[LDA] perovskite-phase SrTiO3 with Ca occupying 4 of the Sr sites and Zr occupying 4 of the Ti sites in 8 formula units, quasi-random site occupation (one cell), zero-stress geometry (remark: not checked against measurements; the perovskite cell's tilts and polarity may come from its cation order): energy relative to 0.5 perovskite SrTiO3 + 0.5 perovskite CaZrO3 = 157.6 meV per formula unit